Calculations on a surface O atom (bonded to Ir, and to Al of the adsorbate; 0.9 Å above the adsorbate-free surface's top heavy atom) beside reacted AlH3(NMe3) (split into C3H11AlN (on Ir and O) and H (on Ir)) on Ir(111)-(2×2)-O (θ = 1/4, fcc sites) (coverage 0.98 × 10¹⁴ cm⁻²) with r2SCAN+rVV10 (remark: other products may be lower) yield a d(O–Ir) of 2.05 Å and a bond length between surface O and adsorbate Al of 1.71 Å.